[DFT-PBEsol] cubic YPd3O4 (No. 223), (211) surface: surface energy = 1.0 J/m^2
[DFT-r2SCAN] Sc3Al8Ge (C2/m), (401) surface: surface energy = 1.1 J/m^2
[DFT-PBEsol] tetragonal MgHg2 (No. 139), (110) surface: surface energy = 0.4 J/m^2
[DFT-r2SCAN] orthorhombic OsIr2ZnGa2Ge2 (No. 34), (012) surface (remark: may be polar): surface energy = 1.9 J/m^2